Calculated properties

outward diffusion of B at the Ru(10-11) surface (1.5 B atoms/nm², from its most stable site up to 2.15 Å deep to that on the surface) was studied in RPBE on rescaled rev-vdW-DF2 geometries (remark: not checked against measurements; a host atom moved far off its site), where its overall electronic energy barrier (w/o ZPVE) equals 0.44 eV.
Within r2SCAN+rVV10, the ligand transfer F* + Ga(NMe2)3 → NMe2* + GaF(NMe2)2, which hands NMe2 to a top Ga atom (originally bonded to 5 F) on fivefold site of GaF$_3$(01$\bar{1}$2) (2.01 nm² supercell) (remark: this method missed its lab check on barriers; a higher saddle may lie on the way; a lower path may exist; other bonds change too; the saddle may be that of another motion) is found to have an overall barrier including desorption (largest rise from any state to a later one) of 3.17 eV.
Within RPBE//r2SCAN+rVV10, the reaction Ga-N-H* + TiCl4 → Ga-N-TiCl3* + HCl (next cycle's ligand exchange; following N-H* + GaMe3 → N-GaMe2* + CH4 and then N-GaMe2* + NH3 → N-GaMe(NH2)* + CH4 and then N-GaMe(NH2)* + NH3 → N-Ga(NH2)2* + CH4; the grafted Ga is bonded to one N and one NH2 of the surface) on β-Si3N4(0001) with 6.0 NH2 and 6.0 NH per nm² (1.50 nm² cell) (remark: r2SCAN+rVV10 missed its lab check on barriers; a higher saddle may lie on the way; the path ends above the lowest product, and the step's own rise may be far lower) is found to have an overall energy barrier including desorption (largest rise from any state to a subsequent one) of 1.09 eV.
Within ωB97M-V//r2SCAN+rVV10, the etch step *Hf + *OH + HF(g) + NH3(g) → *Hf-F + H2O(g) + NH3(g) (HF turning OH into H2O, with NH3 as the proton's relay) on aminated monoclinic HfO2(001), with 3.8 bridging NH2 and 3.8 bridging OH per nm² (1.06 nm² cell) (remark: not checked against measurements; a higher saddle may lie on the way; other bonds change too; the barrier may be largely the molecule's release from another site; the path doesn't form the gaseous product; the surface is metastable, as it has a lower form) is found to have an overall barrier including desorption (largest rise from any state to a later one) of 1.57 eV.
Within HSE06-D3(BJ)//r2SCAN+rVV10, the reaction O-H* + O-Zn(OH)* → (O)2Zn* + H2O (condensation; following O-H* + ZnMe2 → O-ZnMe* + CH4 and then O-ZnMe* + H2O → O-Zn(OH)* + CH4; the grafted Zn is bonded to one O and two OH of the surface) on hydroxylated α-phase Al$_2$O$_3$(0001) at 15.3 bridging OH per nm² (cell area 1.37 nm²) (remark: not checked against measurements; the path ends above the lowest product, and the step's own rise may be far lower) is found to have an overall energy barrier including desorption (largest rise from any state to a subsequent one) of 2.29 eV.
Within rev-vdW-DF2, outward diffusion of H at the Si/Ti-terminated C54-TiSi$_2$(131) surface (axes a < b < c, the most weakly bound atom of an adsorbed layer of 9.5 H atoms/nm² (7 per cell), with the others left on the surface, from its most stable site 2.15 to 4.3 Å deep to that up to 2.15 Å deep) (remark: not checked against measurements) is found to have an overall electronic energy barrier (w/o ZPVE) of 0.47 eV, a zero-point vibrational energy (ZPVE) correction to the barrier height of -0.02 eV and a pre-exponential factor at 300 °C of 9.1e+12 s⁻¹.
inward diffusion of S at the Si-terminated ZrSi2(021) surface (axes c < a < b, 1.6 S atoms/nm², from its most stable site on the surface to that up to 2.58 Å deep) was studied in RPBE on rescaled rev-vdW-DF2 geometries (remark: not checked against measurements), where its overall electronic energy barrier (w/o ZPVE) equals 4.76 eV.
Within HSE06-D3(BJ)//r2SCAN+rVV10 with a CCSD(T) cluster correction, the reaction O-SiH(NMe2)(OH)* + H2O → O-SiH(OH)2* + HNMe2 (co-reactant's ligand exchange; following O-H* + SiH(NMe2)3 → O-SiH(NMe2)2* + HNMe2 and then O-SiH(NMe2)2* + H2O → O-SiH(NMe2)(OH)* + HNMe2; the grafted Si is bonded to one O of the surface) on α-cristobalite SiO2(101) with 4.9 single silanols per nm² (1.63 nm² cell) (remark: r2SCAN+rVV10 missed its lab check on barriers; a higher saddle may lie on the way; the path ends above the lowest product, and the step's own rise may be far lower) is found to have an overall energy barrier including desorption (largest rise from any state to a subsequent one) of 0.90 eV.